DFT-PBE gives wurtzite SiGe (P63mc) (-1.2% uniaxial strain along [0001]) a lowest ω_opt(Γ) (< 0 if imaginary) of 66.88 cm⁻¹.
PBE+D3(BJ) gives ordered Mo0.5W0.5S2 (#187) (-2% equibiaxial strain in (0001)) a lowest ω_opt(Γ) (< 0 if imaginary) of 34.62 cm⁻¹.
DFT-r2SCAN predicts that ThIr2Si2 (#129) (+1.5% equibiaxial strain in (001)) has a lowest ω_opt(Γ) (< 0 if imaginary) of 73.30 cm⁻¹.
DFT-PBEsol predicts that VRuSi (#216) has a lowest ω_opt(Γ) (< 0 if imaginary) of 208.7 cm⁻¹.
DFT-PBE gives ScSbO4 (#65) ([001]–[010] shear strain: +5.4%) a lowest ω_opt(Γ) (< 0 if imaginary) of 117.5 cm⁻¹ and a mean electronic dielectric constant ε_∞ of 4.588.
r2SCAN+rVV10 gives SnBiBr (#156) a lowest ω_opt(Γ) (< 0 if imaginary) of 48.75 cm⁻¹.
DFT-PBEsol gives GaAlNP (#156) ((10-10)-plane biaxial strain: -3%, cell clamped out of plane) a lowest ω_opt(Γ) (< 0 if imaginary) of 99.92 cm⁻¹.
PET-OMat-S (machine-learned potential) predicts that cubic SrSi2 (-3% equibiaxial strain in (111)) has a lowest ω_opt(Γ) (< 0 if imaginary) of 81.85 cm⁻¹.